Relaxed structures from a DFT study of the gas-phase oxidative addition Ir(acac)(cod) + CH3OH → IrH(CH3O)(acac)(cod); acac: acetylacetonate, cod: 1,5-cyclooctadiene

They can include metastable forms and fragments. Learned potentials proposed many of the starting structures.

A free molecule (14 C, 23 H, 1 Ir and 3 O atoms, singlet), relaxed in ωB97X-D3(BJ):
41
pbc="F F F"
Ir -0.528 0.201 0.079
C 2.484 3.293 0.521
H 3.441 3.514 0.032
H 2.634 3.217 1.608
H 1.783 4.124 0.345
C 1.856 2.016 0.015
O 0.777 1.702 0.619
C 2.472 1.313 -1.024
H 3.378 1.745 -1.447
C 2.06 0.06 -1.529
C 2.874 -0.584 -2.628
H 3.825 -0.067 -2.812
H 3.063 -1.638 -2.374
H 2.272 -0.57 -3.55
O 1.062 -0.611 -1.145
C -1.217 2.503 -1.627
H -1.352 2.848 -2.67
H -2.13 2.788 -1.062
H -0.378 3.085 -1.197
O -0.995 1.124 -1.636
C -1.469 -1.519 -0.736
H -1.503 -1.33 -1.813
C -2.412 -0.837 0.051
H -3.114 -0.192 -0.485
C -2.845 -1.327 1.431
H -2.786 -2.426 1.451
H -3.906 -1.079 1.58
C -2.013 -0.717 2.573
H -2.493 0.215 2.91
H -1.996 -1.392 3.447
C -0.594 -0.368 2.16
H -0.136 0.452 2.722
C 0.276 -1.238 1.486
H 1.347 -1.027 1.563
C -0.103 -2.665 1.1
H -0.787 -3.073 1.86
H 0.799 -3.293 1.142
C -0.723 -2.768 -0.308
H 0.079 -2.926 -1.041
H -1.394 -3.644 -0.374
H -1.607 1.093 0.765
